- bare AlN(10-10) surface, etch step *NH2 + *NH → *N + NH3(g) (NH3 forming from NH2 and a neighbouring NH; once the site has reacted with 3 HF), 0.93 nm² cell: r²SCAN+rVV10 (remark: the initial surface may have a lower form) ZPE correction to the activation energy -0.15 eV, ZPE correction to the reaction energy with products fully separated -0.15 eV
- cyclo[C(CHCH)CCCHCHCH] adsorbed on Mo(321): rev-vdW-DF2 minimum adsorbate–surface C–Mo distance 2.15 angstrom, minimum adsorbate–surface H–Mo distance 1.98 angstrom, C–H bond length in the adsorbate 1.16 angstrom, longest C–C bond in the adsorbed species 1.48 angstrom
- cubic ruthenium aluminide (space group Pm-3m), substitutional Zr on the Ru site at the [001](110) unstable stacking fault: RPBE on r²SCAN geometries (remark: not checked against measurements; the reference site may not be converged; the straight path's top, though a path that relaxes sideways is lower) segregation energy at the site closest to the fault plane (negative = bound) -0.527 eV
- an isolated pair of neutral V and Y atoms, lowest electronic state found, spin-unrestricted: scalar-relativistic Hartree-Fock (remark: unlike r2SCAN's) difference between the numbers of majority- and minority-spin electrons at 0.25 Å 2, difference between the numbers of majority- and minority-spin electrons at 0.3 Å 4, difference between the numbers of majority- and minority-spin electrons at 0.5 Å 2, difference between the numbers of majority- and minority-spin electrons at 1.2 Å 2, difference between the numbers of majority- and minority-spin electrons at 1.3 Å 2, difference between the numbers of majority- and minority-spin electrons at 1.4 Å 4
- gas-phase reaction SiCp(OMe)3 → SiCp(OMe)2 + OMe: PBE0-D3(BJ) (remark: not checked against measurements) BDE_298 476.0 kJ mol⁻¹, reaction entropy at 298 K and 1 bar 181 J/(mol K)
- gas-phase abstraction Ir(acac)(CO)2 + H → Ir(CH3C(O)CHC(CH2)O)(CO)2 + H2, acac: acetylacetonate: ωB97M-V//ωB97X-D3(BJ) Eckart tunnelling correction κ for the highest-energy TS at 100 °C 4.7, Eckart tunnelling correction κ for the highest-energy TS at 200 °C 2.6, Eckart tunnelling correction κ for the highest-energy TS at 300 °C 1.9, Eckart tunnelling correction κ for the highest-energy TS at 400 °C 1.6
- gas-phase DEA channel AlBr3(C2H4) + e⁻ → AlBr3⁻ + C2H4: CCSD(T)//ωB97X-D3(BJ) (remark: not checked against measurements) minimum energy thermochemically required for the reaction at 0 K -1.05 eV
- OH-terminated amorphous HfO2 (6.7 OH nm⁻²), reaction C6H5S* + H* → PhSH at a full inhibitor layer of benzenethiol (bound by PhSH + OH* → C6H5S* + H2O; 4.2 per nm²), 1.19 nm² cell: r²SCAN+rVV10 (remark: this method missed its lab check on layers' densities and losses; one patch of a glass that a learned potential made) activation energy 0.54 eV, ΔE_rxn (adsorbed products) 0.23 eV, E_rxn, separated final state 1.46 eV, product desorption energy 1.23 eV
- gaseous MnS, name: manganese monosulfide: CCSD(T)//ωB97X-D3(BJ) (remark: not checked against measurements) vertical ionization potential 8.16 eV, adiabatic ionisation energy 8.08 eV, EA_v 1.75 eV
- N penetration into Ir(111), 1.7 N atoms/nm², from its most stable site on the surface to that up to 2.15 Å deep: RPBE + harmonic transition-state theory on rescaled rev-vdW-DF2 geometries and vibrations common logarithm of the first-order rate constant (s⁻¹) at 200 °C -9.3, common logarithm of the first-order rate constant (s⁻¹) at 300 °C -5.4, common logarithm of the first-order rate constant (s⁻¹) at 400 °C -2.7
- hexagonal PbSe2Ta (space group P-6m2), r2SCAN structure: r²SCAN with spin–orbit coupling + Boltzmann transport with a constant relaxation time (remark: the same calculation in r2SCAN missed its lab check on Hall coefficients for a constant mean free path; the lattice has imaginary phonons at 295 K in one or more functionals; a component's sign depends on the scattering that is assumed; so anisotropic that a polycrystal's value can lie far from the mean) initial slope dρ_H/dB of the ordinary Hall resistivity for B ∥ a at 295 K (negative if electron-like) 2.26 ×10⁻¹⁰ m³/C, low-field ordinary Hall coefficient RH at 295 K for B ∥ c -0.002 ×10⁻¹⁰ m³/C, 295 K ordinary Hall coeff. (low field, avg. over directions, − for electrons, + for holes) 1.50 ×10⁻¹⁰ m³/C
- Ga + Mo system (two neutral atoms in free space), lowest electronic state found: scalar-relativistic r²SCAN ε_HOMO(R = 0.3 Å) -3.66 eV, ε_HOMO(R = 0.35 Å) -3.55 eV, ε_HOMO(R = 0.4 Å) -3.98 eV, ε_HOMO(R = 0.45 Å) -4.02 eV, ε_HOMO(R = 0.5 Å) -4.48 eV, ε_HOMO(R = 0.6 Å) -4.15 eV